Simulation summary

crystal & symmetry & system & theory & electron band mass [m0] \\
\hline
BaPbZr$_{2}$O$_{6}$ & Cm, monoclinic & (100) biaxial strain, ε = -2.25% & GGA-PBEsol & 0.60 \\
GeBi$_{2}$In$_{2}$S$_{7}$ & P$\bar{3}$m1, trigonal & - & rev-vdW-DF2 & 0.28 \\
Sr$_{3}$Hf$_{2}$SnO$_{9}$ & P4/mmm, tetragonal & P = 2.5 GPa & GGA-PBE & 0.42 \\
Al$_{4}$PAs$_{3}$ & Cm, monoclinic & -2.25% biaxial strain in (001), no Poisson relaxation & GGA-PBEsol & 0.33 \\